Within r2SCAN, RhPt6Ge in I4mm is found to have a rigidity modulus of 44 GPa and a Young modulus of 124 GPa.
PbUO4 (lead uranate) in Pbcm was studied in r2SCAN, where its net magnetic moment μ equals 0.00 μ_B/atom.
CaY2ThC5 in P2/m was studied in r2SCAN, where its enthalpy of formation equals -0.35 eV/atom.
YRu2Si2 in I4/mmm was studied in r2SCAN, where its r2SCAN square-wire resistivity ρ (w = 8 nm, T = 300 K) equals 21.9 micro-ohm cm.
Within HSE06 fit to orders, Monte Carlo, CuGa2O4 in P21/m (transition: Néel) (remark: from a model that lacks a coupling along its rows) is found to have a Néel temperature from HSE06 energy mapping of 18 K.
Within r2SCAN+rVV10, HgSn13Se26 in R-3 is found to have an atomic volume of 26.7 Å3/atom.
CoSi3P4 in I-42m was studied in r2SCAN, where its net magnetic moment μ equals 0.12 μ_B/atom.
Within r2SCAN, the (101) surface of YCoGa in Pnma (remark: on (101), with the saddle 0.45 eV below the gas) is found to have a dissociative adsorption barrier of gas-phase N2 (r2SCAN) of 0.00 eV.
Within the study of doping limits (r2SCAN, against HSE06's band edges), Mg2AuScO4 in P-3m1 is found to have a p-type Fermi level limit above Ev of -0.69 eV and an n-type doping limit below the conduction band minimum of 2.47 eV.
Be2InTaN4 in I-42m was studied in r2SCAN+rVV10, where its atomic volume equals 11.0 Å3/atom.
HgB4Se4 in P-3m1 was studied in r2SCAN, where its calculated bandgap energy equals 0.93 eV.
Fe10Ga3Sb4 in P63/m was studied in r2SCAN, where its average surface energy of the equilibrium crystal shape equals 1.03 J m⁻², its area fraction of the dominant facet family in the Wulff shape equals 53 %, its equilibrium crystal shape (ECS) flatness equals 1, its elongation of the equilibrium morphology equals 1.34, its degree of sphericity of the equilibrium crystal habit equals 0.92 and its formation energy of a 5 nm nanoparticle equals 0.153 eV/atom.
NaW4Si8N16 in P-6m2 was studied in r2SCAN, where its bulk modulus K equals 100 GPa.
W4Mo3Se24S14 in P3 was studied in HSE06+D3, where its net magnetic moment μ equals 0.00 μ_B/atom.
IrS2 (iridium(IV) sulfide) in Pnma was studied in HSE06 with spin-orbit coupling where it matters, averaged at 300 K, over all directions, where its average hole effective mass (HSE06) equals 1.60 m_0.
Within r2SCAN, Mo3Co2Si3 in Cmcm (elements: metals) is found to have a lowest antisite pair formation energy of 2.45 eV.